DFT results

Compound	Symmetry	Method	Shear modulus [GPa]	Young's modulus E [GPa]	Poisson's ratio ν	Density [g/cm3]	Bulk modulus [GPa]	Universal anisotropic index
BCl2CsO3Zn2	R32, no. 155	r²SCAN	13.5	36.0	0.34	3.14	30.8	3.5
C26H19N3O6	C2, no. 5	r2SCAN+rVV10	4.4	11.9	0.35	1.46	12.2	6.7